crystal	space group	theory	result
Ag3CuSb3Se8	R-3m	r2SCAN	magnetization 0.042 T; spin polarisation P(E_F) -25 %
KCaRu2O8	P-3m1	r2SCAN	magnetization 0.16 T; spin polarisation P(E_F) 100 %
Cs2NaNpF6	Fm-3m	r2SCAN	magnetization 0.24 T
AlCr5S8	F-43m	r2SCAN	magnetization 0.78 T
Nb3Co6Si2	Im-3m	r2SCAN	magnetization 0.24 T; spin polarisation P(E_F) -22 %
HfZrCo2	Cmcm	r2SCAN	magnetization 0.35 T; spin polarisation P(E_F) 58 %
LiGaPaCl6	P-31c	r2SCAN+rVV10	magnetization 0.047 T
ZrTi5Rh6	Cmmm	r2SCAN	magnetization 0.13 T; spin polarisation P(E_F) -23 %
HfCo4Zn	F-43m	r2SCAN	magnetization 0.86 T; spin polarisation P(E_F) -65 %
Ba2Sr6PtIn	Fm-3m	r2SCAN	magnetization 0.008 T; spin polarisation P(E_F) -43 %
RbInUBr6	P-31c	r2SCAN+U	magnetization 0.061 T
CaPb2PuO6	P2_1/c	r2SCAN	magnetization 0.15 T
Ca2PuRuO6	P21/c	r2SCAN+U	magnetization 0.18 T
Ti6ZnSn	P-6m2	r2SCAN	magnetization 0.006 T; spin polarisation P(E_F) 4 %
TlCuMnS3	P2_1/m	r2SCAN	magnetization 0.30 T; spin polarisation P(E_F) 63 %
Tl2HgUCl6	P1	r2SCAN+U	magnetization 0.062 T